First-principles data

## clean ruthenium (0001) surface, (cyclopentadienyl)tris(dimethylamido)hafnium adsorbed on a full inhibitor layer of ethanol (bound by EtOH → C2H5O* + ½ H2; 5.7 per nm²), 1.57 nm² cell
rev-vdW-DF2//r2SCAN+rVV10 results
remark: not checked against measurements
molecular adsorption energy (negative if bound): -0.55 eV

## one CO molecule on free-standing monolayer h-BN with a triangular nine-atom hole (six B and three N) whose 9 rim atoms each carry one H, at the transition state for passing through
r2SCAN+rVV10 results
shortest distance from the molecule's C to the sheet's N: 3.09 Å
O-C bond length in the molecule: 1.138 Å
widening of the opening (mean in-plane move of the nearest atoms away from the guest): 0.06 Å
largest displacement of an atom of the sheet: 0.33 Å
deformation energy of the sheet: 0.06 eV
net spin moment: 0.00 μB